Q: What does r2SCAN meta-GGA give for MgGePAs (R3m)?
A: The formation energy per atom is -0.30 eV/atom.

Task: estimate the PBEsol+D3(BJ) result for Mg2CdHgTe4 (Pm).
Answer: formation energy per atom -0.39 eV/atom

Task: estimate the DFT (PBEsol) result for CdInMn (Pmmm, #47).
Answer: formation energy per atom 0.22 eV/atom

Q: What does r2SCAN+rVV10 give for PtIrTi (P63/mmc, #194) (remark: doubtful: it includes the strain energy of another functional's geometry)?
A: The formation energy per atom is -0.84 eV/atom.